Calculated properties

bare (-111) surface of monoclinic ZrO₂, reaction Zr(tfac)* + Htfac(g) → Zr(tfac)2* + H* (on O) (tfac = trifluoroacetylacetonate) at a top Zr atom (originally bonded to 6 O), 1.33 nm² slab cell; HSE06-D3(BJ)//r2SCAN+rVV10 (remark: not checked against measurements; a state may be metastable); ΔE of ligand uptake -2.27 eV
N dangling bond (backed by three Ga) with added OH near the interface of Al2O3 on GaN(0001), at a depth of 1.3 Å in GaN, measured from interface 2 between its N face (000-1) and Al₂O₃; HISS (remark: one site in one model; the site was built around H, so may be tight; a lower structure may be missing; its depth differs with its charge; not checked against measurements); passivation ΔE referenced to molecular O₂ and H₂, midgap Fermi level of GaN, negative if exothermic -1.61 eV; ΔE_pass for H₂O → 1/2 H₂ passivation (exothermic < 0), EF at midgap of GaN 1.15 eV
Al(CH₃)₂ClI* → Al(CH₃)₂I* + Cl*, Al/Cu-terminated θ-CuAl₂(101); rev-vdW-DF2 (remark: this method missed its lab check); reaction barrier measured from the adsorbed reactant 0.27 eV
Cp/Al-terminated NiAl(100), slab cell with a surface area of 1.49 nm²; r2SCAN+rVV10//rev-vdW-DF2 (remark: not checked against measurements); adsorbate formation energy averaged over the layer, 4.7 nm⁻², with chemical potentials set by CH₄(g) and H₂(g) 5.56 eV
wurtzite ZnO with Co on 25% of the cation sites, stress-free, one quasi-random Zn36Co12O48 cell; r2SCAN+rVV10 (remark: an electronic state is unsure); effective coordination number of zinc 4.0; average first-shell bond length of Zn 1.965 angstrom; effective coordination number of cobalt 4.0; average first-shell bond length of Co 1.969 angstrom; effective coordination number of oxygen 4.0; average first-shell bond length of O 1.966 angstrom
hydroxylated hexagonal La2O3(0001), with 10.0 OH per nm², N atom (in C6H17N2OZr; bonded to 2 C and Zr; one of 2 alike) of the adsorbed product of the step O-Zr(NEtMe)3* + H2O → O-Zr(NEtMe)2(OH)* + HNEtMe (earlier: Zr(NEtMe)4 binds at O-H and loses NEtMe as HNEtMe), coverage 0.83 per nm²; r2SCAN ΔSCF on r2SCAN+rVV10 geometries (remark: its lab check passed, but had no case like this; one of several forms of this termination; the surface is metastable, as it has a lower form; the product may have lower forms; a little less sure, as it converged slowly); BE(N 1s) relative to E_vac of the surface prior to adsorption (single-line experimental calibration) 401.10 eV
amorphous InGaZnO4 of low density (5.53 g/cm³), O atom (neighbours Zn at 1.87 Å (which has 3 O), Ga at 1.88 Å (4 O), In at 2.01 Å (5 O); 4.05 Å from the defect) at an O vacancy holding one H (charge 0; as H on metal; the missing O was bonded to 2 In, 1 Ga and 1 Zn; nearest metals Ga at 1.8 Å, In at 2.0 Å, In at 2.5 Å, Zn at 2.6 Å and In at 3.2 Å); DFT (r2SCAN) (remark: a learned potential made the glass; this form is never the stable one in HSE06); Ns↑ − Ns↓ in the atom's PAW sphere 0.005 electrons; p-orbital spin population in the atom's PAW sphere 0.065 electrons
W on the Al site at the Σ11 (113)[1-10] symmetric tilt grain boundary in L1_2 Al₃Sc, solute on the Al site 2.6 Å away from the interface plane, boundary area of 1.11 nm² per solute atom; DFT (r2SCAN) (remark: not checked against measurements); solute segregation energy, referenced to a substitutional site in bulk Al₃Sc (negative values favour segregation) 0.12 eV
F-43m CdTe host with lithium incorporated at 1.56% of the cadmium lattice positions (2.3×10²⁰ cm⁻³), periodic doping, neutral charge state, lattice vectors held at pristine r2SCAN+rVV10 values, SOC off; TASK on r2SCAN geometries (remark: not checked against measurements); band velocity at the Fermi surface normalized to the undoped band's (corrected for the dopant array's band folding) 0.97; unfolded spectral weight at the Fermi wave vector kF 97 %; contribution of lithium orbitals to the band on the Fermi surface (FS) 0.1 %; band weight on replaced host atom (undoped, at FS) 0.3 %
oxygen grain-boundary diffusion along the CSL Σ5 (310)[001] symmetric tilt boundary in face-centred cubic iridium; RPBE (remark: the same calculation in r2SCAN missed its lab check); Arrhenius activation energy for diffusion along [001], including any point-defect formation term 1.35 eV; Arrhenius activation energy for diffusion along [1-30], including any point-defect formation term 0.93 eV; activation energy in the easiest direction minus the bulk value -1.70 eV; Qgb,min − Q_bulk + E_seg -3.11 eV
gas-phase ion-pair formation e⁻ + ScCl2(NEt2) → ScCl(NEt2)⁺ + Cl⁻ + e⁻; B2GP-PLYP-D3(BJ)//ωB97X-D3(BJ) (remark: not checked against measurements); thermochemical threshold at 0 K 7.54 eV
β-Ga₂O₃, Si_Ga-Ca_Ga pair, charge 0, on the Ga site with 6 O at 1.94 to 2.07 Å and the Ga site with 4 O at 1.84 to 1.87 Å, atom: Si with 4 O at 1.61 to 1.66 Å, part of the defect; r2SCAN ΔSCF (remark: such values missed their lab check; the frozen core may make Si's shifts 10 to 20% too large); Si 2p XPS chemical shift vs. Si on the Ga site (q = +1) -0.43 eV; initial-state contribution to the Si 2p core-level shift relative to substitutional Si on the Ga site in charge state +1 -0.45 eV; final-state contribution to the Si 2p core-level shift relative to Si on the Ga site in charge state +1 0.02 eV
single Os adatom on a MoTe₂ monolayer; rev-vdW-DF2 (remark: the same calculation in r2SCAN+rVV10 missed its lab check on barriers; the adatom is metastable, as it's lower once it enters or rearranges the surface); minimum activation energy for surface diffusion by hopping 1.393 eV
H-terminated Ge(110) (one H per top Ge) with 17.7 O per nm² adsorbed, removal of one surface atom as Ge(g), 1.36 nm² slab cell; rev-vdW-DF2//r2SCAN+rVV10 (remark: not checked against measurements; a rebuilt layer, which a real surface needn't reach; an upper bound); minimum removal energy over the sites sampled, any ligands coming from the surface 7.49 eV
adsorbed I atom on O-precovered Ru(0001), O precoverage 9.8 × 10¹⁴ cm⁻², slab cell with a surface area of 1.02 nm²; RPBE//rev-vdW-DF2 (remark: the same calculation in rev-vdW-DF2 missed its lab check on clean surfaces); adsorption energy ΔE_ads (exothermic negative) -2.07 eV; ΔE_ads relative to the clean surface (positive = weaker adsorption) 0.91 eV
amorphous Hf0.5Zr0.5O2 on amorphous SiO2, O atom (bonded to 1 H at 0.97 Å, 1 Si at 1.70 Å and 1 Hf at 2.21 Å; bonded to the added H; 0.9 Å into the amorphous SiO2 from the interface) at interstitial H (charge +1; 1.7 Å into the amorphous SiO2 from the interface) in a stack; r2SCAN ΔSCF on HSE06 geometries (remark: atoms' shifts narrowly missed their lab check; one small model of the interface); O 1s core-level shift relative to the same atom in the defect-free structure 3.34 eV
zinc-blende BN, Hᵢ-Be_B pair, charge 0, atom: N with 3 B at 1.53 to 1.54 Å and 1 Be at 1.56 Å, 1.6 Å from the defect; DFT (r2SCAN); net Bader charge on N in the ground state -2.26 e; change in N Bader charge relative to the perfect crystal -0.07 e
GaAlSb2 in P-4m2, interstitial Mn, an ordered alloy, in the growth that favours it most, with chemical potentials relative to the elements of -0.45 eV for Mn; r2SCAN+rVV10 with HSE06 band edges (remark: not converged with the cell's size; a lower state may be missing; not checked against measurements); defect formation energy ΔHD,q (q = 0, EF = EV) 2.45 eV
Al(N(CH₃)₂)3F* → Al(N(CH₃)₂)3* + F* on the Al-terminated D0₂₃ ZrAl₃(110) surface; harmonic transition-state theory on rev-vdW-DF2 (remark: this method missed its lab check on barriers); log10 of the forward rate coefficient in s⁻¹ at 200 °C 8.7; log10 of the forward rate coefficient in s⁻¹ at 300 °C 9.6; log10 of the forward rate coefficient in s⁻¹ at 400 °C 10.2; log₁₀(k_−1/s⁻¹), reverse step, per site with θ = 1 for each reacting adsorbate, T = 300 °C 6.3
cubic PtAl₂ in Fm-3m, Hf diffusion by exchange with a vacancy, substitutional on the Al site, paired with an Al vacancy, chemical potentials limited by the elemental phases or spontaneous vacancy formation, competing compounds neglected; RPBE on r2SCAN geometries (remark: the same calculation in r2SCAN missed its lab check; diffusion in real samples may be far faster); activation energy of diffusion with equilibrium vacancies, Pt-rich 1.59 eV; activation energy of diffusion with equilibrium vacancies, Al-rich 2.91 eV
hydroxylated m-HfO₂(-111), OH_t = 2.3 nm⁻² and OH_br = 2.3 nm⁻² (t = terminal, br = bridging), reaction O-H* + Cu(hfac)(vtms) → O-Cu(vtms)* + Hhfac (first ligand exchange; vtms = vinyltrimethylsilane), in-plane supercell area 1.31 nm²; ωB97M-V//r2SCAN+rVV10 (remark: r2SCAN+rVV10 missed its lab check on barriers; a higher saddle may lie on the way; a lower path may exist; other bonds change too); barrier height referenced to the adsorbed state 1.98 eV
low-cristobalite SiO₂(101) (single-silanol coverage: 4.9 nm⁻²), band of the antisymmetric O-C stretch of CH bonded to two O (mixed with the bend of CH bonded to two O; one mode per cell) at the reacting site after the step O-Ru(C5H5)* + HCOOH → O-Ru(O2CH)* + CpH (earlier: RuCp2 binds at O-H and loses Cp as CpH), 1.6 nm² per periodic cell; DFT (PBEsol) (remark: the product may have lower forms); avg. bond length (stretching bonds) 1.273 angstrom
surface reaction SiI₃N(C(CH₃)(NCH(CH₃)₂))(CH(CH₃)₂)(ads) → iPr-amd(ads) + SiI₃(ads) on the Co/Si termination of CoSi₂(110), iPr-amd: N,N'-diisopropylacetamidinate; harmonic transition-state theory on optB88-vdW//rev-vdW-DF2 (remark: the same calculation in rev-vdW-DF2 missed its lab check on barriers; a lower, chelated state may have been missed); log10 of the forward rate coefficient in s⁻¹ at 200 °C -0.6; log10 of the forward rate coefficient in s⁻¹ at 300 °C 1.7; log10 of the forward rate coefficient in s⁻¹ at 400 °C 3.3
an S vacancy near the interface of amorphous HfO2 on monolayer WS2, 1.5 Å into the monolayer WS2 from interface 2, total charge +1, reaction: H in the S vacancy → the vacancy + H on a nearby anion; HSE06+D3(BJ) + transition-state theory with a kT/h prefactor (remark: one path at one site in one model; not checked against measurements); log10(k_forward [s⁻¹]), ZPE included, at 125 °C -11.1; log10(k_forward [s⁻¹]), ZPE included, at 400 °C -1.0
F⁻-mediated scission of the Si-Si σ bond in SiH₃-SiH₃ in water (cluster model of silicon), no explicit water beyond the model, etchant concentration 1 mol·L⁻¹, associative mechanism; B3LYP-D4/C-PCM (remark: this method missed its lab check; rough, as its top isn't a saddle; with so few waters the barrier may be far off); free energy difference at 25 °C between the two points that fix the ωB97M-V barrier (upper minus lower) 37.9 kJ mol⁻¹
tetragonal WSi₂ in I4/mmm, point defect Be_W, Δμi ≤ 0 and vacancy E_f ≥ 0 as the only bounds on the rich limits, no limits from other compounds; PBEsol on r2SCAN geometries (remark: not checked against measurements; may not be converged with the cell's size); heat of solution of bulk beryllium at the W-rich limit 3.52 eV; heat of solution of bulk beryllium at the Si-rich limit 2.18 eV
4H-SiC, Fᵢ-S_C pair, 4H polytype, charge +1, Cs symmetry, atom: the defect's F, with 3 Si, 1 S and 5 C as neighbours; DFT (r2SCAN) (remark: further local modes may be missing); single-atom spring constant k_max along the stiffest direction with all other atoms clamped 14.1 eV/Å²; on-site IFC (intermediate axis, other atoms fixed) 14.0 eV/Å²; on-site IFC (softest axis, other atoms fixed) 13.6 eV/Å²
encounter complex in the gas-phase protolytic reaction of SiH₂I₂ with HN(CH₃)₂ yielding SiHI₂N(CH₃)₂ and H₂, multiplicity = 1; r2SCAN-D4//ωB97X-D3(BJ) (remark: not checked against measurements); enthalpy relative to the separated reactants at 298 K -33.3 kJ mol⁻¹
ZnSe (F-43m) with Ga on 6.25% of the Zn sites (1.4×10²¹ cm⁻³), periodic array of neutral dopants, at the undoped r2SCAN lattice, no spin-orbit coupling; LAK on r2SCAN geometries (remark: not checked against measurements; its carriers are neither clearly free nor bound); ΔE_VBM (doped minus undoped, host cores aligned) -0.028 eV; Bloch character retained by the valence band edge 99 %; Ga share of the VB edge 0.5 %; Ev(minority spin) − Ev(majority spin) 0.024 eV
α-Al2O3 in R-3c, Mn on Al's site, charge +1, spin 3/2, about C3 symmetry, nucleus: Al with 6 O at 1.85 to 1.96 Å, 3.28 Å from the atom with the most spin, mean of 3 alike; hybrid DFT (HSE06); N↑ − N↓ in the atom's Voronoi cell 0.003 electrons; Ns↑ − Ns↓ in the atom's PAW sphere 0.001 electrons; p-orbital spin population in the atom's PAW sphere 0.001 electrons; d-projected spin magnetization within the atom's PAW sphere 0.001 electrons
amorphous HfSiO4, reaction Si-O + NH3 → Si-NH2 + H-O of one molecule with one Si-O bond, at one 1.59 Å bond picked for a low product, with the attacked Si bonded to 4 O, and the leaving O to 1 Si and 1 Hf at an angle of 103° to the bond; PBE0-D3(BJ) on r2SCAN+rVV10 geometries (remark: the same calculation in r2SCAN+rVV10 missed its lab check on reaction energies; a learned potential made the glass; other bonds change too; the search is unsure in glasses with a metal); ΔEr with respect to the isolated gas molecule and the empty glass host (exothermic if < 0) -0.59 eV
a shorted capacitor of polar (Pca21) Hf0.5Zr0.5O2 (001) on Ti-ended TiN(111) and under Ir(111), 8 cation planes thick, ordered alloy, rock-salt TiN and fcc Ir strained to fit the film, abrupt single-domain model, polarization counted from cubic fluorite, polarized away from the top interface, planes counted from the interface that the polarization points away from; r2SCAN+rVV10 (remark: not checked against measurements; the top electrode is strained by up to 6.9%; the film became distorted at an interface); PDOS of cation plane 1 at the Fermi level 0.054 per eV per cation; PDOS of cation plane 2 at the Fermi level 0.0035 per eV per cation; PDOS of cation plane 3 at the Fermi level 0.00029 per eV per cation; PDOS of cation plane 4 at the Fermi level 4.8e-05 per eV per cation; PDOS of cation plane 5 at the Fermi level 0.00027 per eV per cation; PDOS of cation plane 6 at the Fermi level 0.0054 per eV per cation